Simulation summary

Compound	Symmetry	Case	Theory	Remark	Energy of substitution [eV]
TaPd$_2$	Immm	Sb on the Ta site (Sb$_{\mathrm{Ta}}$), substitution level 1/9	DFT-r2SCAN	-	0.80
Ba$_3$Pt$_7$B$_2$	C2/m	Ga on the B site (Ga$_{\mathrm{B}}$), substitution level 1/6	r2SCAN+SOC	doubtful: it includes the strain energy of another functional's geometry	0.16
TaSiTe	P4/nmm	I on the Te site (I$_{\mathrm{Te}}$), substitution level 1/8	rVV10	-	0.25
Cu2HgGeS2Se2	C2	Bi substituting for Se, 1 in 8	optB88-vdW	doubtful: it includes the strain energy of another functional's geometry	1.28
La$_2$Zn$_4$Al$_3$Si	C222	Ga on the Zn site (Ga$_{\mathrm{Zn}}$) (site 2 of 3), substitution level 1/12	MACE-MPA-0 (machine-learned potential)	-	-0.20
Ta$_5$Ni$_4$P$_4$	P$\bar{1}$	Co on the Ni site (Co$_{\mathrm{Ni}}$), substitution level 1/8	DFT-PBEsol	-	0.11
PaP2	P4/nmm	Sr substituting for Pa, 1 in 8	DFT-r2SCAN	doubtful	1.08
CaRhGe$_3$	I4mm	Mg on the Ca site (Mg$_{\mathrm{Ca}}$), substitution level 1/5	DFT-r2SCAN	-	2.27
NbCl$_3$I	C2/m	Se on the Cl site (Se$_{\mathrm{Cl}}$) (2-fold site), substitution level 1/18	rVV10	doubtful	1.67
SrAl$_2$Ge$_2$O$_8$	P$\bar{3}$	S on the O site (S$_{\mathrm{O}}$) (2-fold site), substitution level 1/24	MACE-MPA-0+D3(BJ) (machine-learned potential)	-	3.56
Ag3CuAl2	P3m1	Zn substituting for Al (site 2 of 2), 1 in 8	DFT-PBEsol	-	-0.06
Pt$_3$AgCu$_8$	Pmmm	Au on the Cu site (Au$_{\mathrm{Cu}}$) (site 4 of 5), substitution level 1/32	PET-MAD-S 1.6 (machine-learned potential)	-	0.34
chalcopyrite CdSnAs2	I-42d	Bi substituting for Cd, 1 in 8	DFT-PBEsol	-	1.52
CoAuSn$_6$	R$\bar{3}$	Pd on the Au site (Pd$_{\mathrm{Au}}$), substitution level 1/4	optB88-vdW	doubtful: it includes the strain energy of another functional's geometry	-0.25
Ga7P6As	R3	Cd substituting for Ga (site 3 of 3), 1 in 14	DFT-r2SCAN	-	1.71
pentamolybdenum trisilicide	C2/c	Au on the Mo site (Au$_{\mathrm{Mo}}$) (6-fold site), substitution level 1/20	MS-PBEl	doubtful: it includes the strain energy of another functional's geometry	2.00
Co2NiAgAl4	C2/m	Ir substituting for Co, 1 in 8	SevenNet-l3i5 (machine-learned potential)	-	-0.73
Cu$_2$CdGeTe$_4$	I$\bar{4}$2m	Si on the Te site (Si$_{\mathrm{Te}}$), substitution level 1/16	DFT-HSE06	doubtful: it includes the strain energy of another functional's geometry	2.74
silver tetracyanoborate	P$\bar{4}$3m	Se on the N site (Se$_{\mathrm{N}}$), substitution level 1/16	r2SCAN+D3(BJ)	-	2.88
Ta$_3$Al$_2$C	P4$_1$32	Cd on the Al site (Cd$_{\mathrm{Al}}$), substitution level 1/8	DFT-HSE06	doubtful: it includes the strain energy of another functional's geometry	1.20
iron(II,III) oxide	I4$_1$/amd	Ir on the Fe site (Ir$_{\mathrm{Fe}}$) (6-fold site), substitution level 1/12	BLYP	doubtful: it includes the strain energy of another functional's geometry	1.42
Li$_2$InGaSe$_4$	I$\bar{4}$	Pb on the Ga site (Pb$_{\mathrm{Ga}}$), substitution level 1/5	DFT-PBEsol	-	1.57
Hf$_3$TaN$_4$	Pmm2	Ti on the Hf site (Ti$_{\mathrm{Hf}}$) (site 2 of 3), substitution level 1/12	r2SCAN+SOC	-	0.07
Pd$_5$AgSi	P4/mmm	Pb on the Ag site (Pb$_{\mathrm{Ag}}$), substitution level 1/4	rev-vdW-DF2	doubtful: it includes the strain energy of another functional's geometry	-0.56